Simulation summary

formula & symmetry & case & method & remark & result \\
\hline
BaPdGe3 & I4mm & relaxed using the r2SCAN functional & LAK + Boltzmann transport with a constant mean free path & the same calculation in r2SCAN missed its lab check; the mean Hall coefficient's sign depends on the scattering that is assumed & ordinary weak-field Hall coefficient at 295 K (negative if electron-like) (field along a) -1.26 ×10⁻¹⁰ m³/C; ordinary weak-field Hall coefficient at 295 K (negative if electron-like) (field along c) 1.31 ×10⁻¹⁰ m³/C; ordinary weak-field Hall coefficient at 295 K (negative if electron-like) (averaged over directions) -0.405 ×10⁻¹⁰ m³/C \\
K6ZnBi5 & Pmmn & r2SCAN structure, axes a < c < b & PBEsol + Boltzmann transport with a constant mean free path & the same calculation in r2SCAN missed its lab check; without dispersion, so weakly bound layers or chains may lie too far apart; its Fermi surface is small, so slight doping could change this greatly; the mean Hall coefficient's sign depends on the scattering that is assumed; so anisotropic that a polycrystal's value can lie far from the mean; numerically unsure, as it hardly conducts in one direction & ordinary weak-field Hall coefficient at 295 K (negative if electron-like) (field along a) -442 ×10⁻¹⁰ m³/C; ordinary weak-field Hall coefficient at 295 K (negative if electron-like) (field along b) 27.4 ×10⁻¹⁰ m³/C; ordinary weak-field Hall coefficient at 295 K (negative if electron-like) (field along c) 42.3 ×10⁻¹⁰ m³/C; ordinary weak-field Hall coefficient at 295 K (negative if electron-like) (averaged over directions) -124 ×10⁻¹⁰ m³/C \\